First-principles data

Sc2AgGa2 [P4/mbm] / DFT (PBEsol) (remark: without LO-TO splitting) / top zone-centre optical mode 275 cm-1
Mo3InO9 [P6mm] / PET-OMat-S (machine-learned potential) (remark: without LO-TO splitting) / top zone-centre optical mode 784 cm-1
FeCoGa [P3m1] / PET-OMat-S (machine-learned potential) (remark: without LO-TO splitting) / top zone-centre optical mode 274 cm-1
Nb8Re [I4/mmm] / PET-OMat-S (machine-learned potential) (remark: without LO-TO splitting) / top zone-centre optical mode 212 cm-1
CsTlIn2Cl4 [P2/m] / DFT (PBEsol) (remark: without LO-TO splitting) / top zone-centre optical mode 157 cm-1
KZnInCl6 [P312] / r2SCAN meta-GGA (remark: without LO-TO splitting) / top zone-centre optical mode 280 cm-1
K3BrI2 [Imm2] / r2SCAN meta-GGA (remark: without LO-TO splitting) / top zone-centre optical mode 123 cm-1
CrCu3 [Pm-3m] / DFT (PBEsol) (remark: not the ground state; without LO-TO splitting) / top zone-centre optical mode 265 cm-1
CdHg3S2Te2 [R3m] / Stillinger-Weber (force field) (remark: without LO-TO splitting) / top zone-centre optical mode 328 cm-1
LaTiPt2Ge2 [P-3m1] / SevenNet-l3i5 (machine-learned potential) (remark: without LO-TO splitting) / top zone-centre optical mode 212 cm-1
Hf3Sn [Pm-3n] / DFT (PBEsol) (remark: without LO-TO splitting) / top zone-centre optical mode 206 cm-1
Mg2CaBN3 [P6_3/mmc] / r2SCAN meta-GGA (remark: without LO-TO splitting) / top zone-centre optical mode 1781 cm-1